Simulation summary

1. unsupported 6-cation-layer HfO2 (101) slab cleaved from the tetragonal P42/nmc phase, indexed on a 3.6 × 3.6 × 5.2 Å cell, bare, doped with 2 Al for Hf and 1 O vacancy per 45 Å² cell, dopants in the outermost cation layer: r2SCAN+rVV10 (remark: not checked against measurements; the doped film is only metastable) solution energy (taking up corundum and giving off monoclinic HfO2) 0.507 eV per Al, change on doping in the vacuum-level step (face near the dopants minus far face) 0.13 eV
2. a free-standing (001) film of 6 cation layers cut from polar orthorhombic (Pca21) ZrO2, polar axis c, 1×2 cell, with 2 × (OH⁻ added on the positive face and H⁺ added on the negative face), doped with 1 Al for Zr and 1 interstitial H per 53 Å² cell, dopants in the outermost cation layer at the polarization's positive face: r2SCAN on r2SCAN+rVV10 geometries (remark: not checked against measurements) solution energy (taking up corundum and H2O and giving off monoclinic ZrO2) -0.809 eV per Al